Simulation summary

A complex of the H interstitial and the H interstitial (H$_\text{i}$–H$_\text{i}$) in monoclinic hafnium(IV) oxide in P2$_1$/c, #14 (charge -1, spin 1/2, about Ci symmetry, nucleus: O with 4 Hf at 2.13 to 2.28 Å, 2.73 Å from the atom with the most spin, mean of 2 alike) was studied in r2SCAN on HSE06 geometries (remark: this charge is never the stable one), where its quadrupole coupling eQVzz/h of ¹⁷O equals 0.72 MHz and its net spin on the atom (in its Voronoi cell) equals 0.023 electrons.
The etch step (*Si)SiHCl2 + H2O(g) → *SiH + SiHCl2(OH)(g) (H2O breaking the last Si-Si back bond) on Si(111), with one H on each top Si atom (1.15 nm² cell) was studied in transition-state theory on HSE06-D3(BJ)//r2SCAN+rVV10 (remark: r2SCAN+rVV10 missed its lab check on barriers), where its log10 of the rate of crossing the barrier in s⁻¹ (from the gas at 1 Torr, per free site, 25 °C) equals -20.1, its log10 of the rate of crossing the barrier in s⁻¹ (from the gas at 1 Torr, per free site, 250 °C) equals -10.5, its log10 of the rate of crossing the barrier in s⁻¹ (from the gas at 1 Torr, per free site, 600 °C) equals -5.2, its log10 of the rate constant of crossing the barrier in s⁻¹ (from the adsorbed state, 25 °C) equals -14.4 and its log10 of the rate constant of crossing the barrier in s⁻¹ (from the adsorbed state, 250 °C) equals -3.8.
Within CCSD(T)//ωB97X-D3(BJ), the electron-induced loss of a singly charged hydrogen cation from gas-phase CHFI leaving neutral CFI and 2 free electrons (remark: not checked against measurements) is found to have a thermochemical threshold energy at 0 K of 16.90 eV.
Within ωB97M-V//PBE0-D3(BJ), the gas-phase reaction Nb(CF3)Cl4 → NbCl4 + CF3 (remark: not checked against measurements) is found to have a bond dissociation enthalpy at 298 K of 135.6 kJ/mol, a Gibbs energy of reaction at 298 K and 1 bar of 81 kJ/mol, a Gibbs energy of reaction at 500 K and 1 bar of 44 kJ/mol and a Gibbs energy of reaction at 700 K and 1 bar of 9 kJ/mol.
Within RPBE//rev-vdW-DF2, the decomposition of surface-bound CHNH to surface-bound HCN and hydrogen adatom on Ru(10$\bar{1}$1) is found to have an activation barrier from the adsorbed reactant of 1.18 eV.
Within transition-state theory on optB88-vdW//r2SCAN+rVV10, the reaction OH* + benzotriazole → C6H4N3* + H2O on methylated amorphous SiO$_2$ with 2.8 × 10¹⁴ Si-CH$_3$/cm² and 1.4 × 10¹⁴ OH/cm² (SiOCH model) (at a gas pressure of 10 Pa, in a 1.45 nm² simulation cell) (remark: r2SCAN+rVV10 missed its lab check on sticking probabilities; one patch of a glass that a learned potential made; the slab may have a lower form) is found to have a log10 of the net rate per site in s⁻¹, ignoring competing reactions (150 °C) of -7.1, a log10 of the net rate per site in s⁻¹, ignoring competing reactions (250 °C) of -6.1, a log10 of the net rate per site in s⁻¹, ignoring competing reactions (350 °C) of -5.5 and a log10 of the net rate per site in s⁻¹, ignoring competing reactions (450 °C) of -5.0.
the aqueous cleavage of the Si-O bond of Si(NH2)3-OSiH3 (a cluster model of silicon oxynitride) by OH⁻ (3 further explicit waters, etchant at 1 mol/L, associative path) was studied in ωB97M-V/SMD//B3LYP-D4 (remark: this method missed its lab check), where its electronic energy of the reactant complex relative to the separated reactants equals -38.8 kJ/mol, its electronic energy of the first transition state relative to the separated reactants (Si-O forms and H transfer) equals -11.8 kJ/mol, its electronic energy of the intermediate relative to the separated reactants (adduct) equals -66.6 kJ/mol, its electronic energy of the second transition state relative to the separated reactants (Si-O breaks) equals -34.6 kJ/mol and its electronic energy of the product complex relative to the separated reactants equals -92.5 kJ/mol.
an O vacancy in amorphous Ga-Zn oxide (Ga:Zn = 5:1) (mean over samples) was studied in HSE06 (relaxed in HSE06) (remark: a learned potential made the glass; not checked against measurements; the RPA puts such levels lower in energy), where its transition level below conduction band (+2/0, between each charge's most stable site) equals 0.38 eV.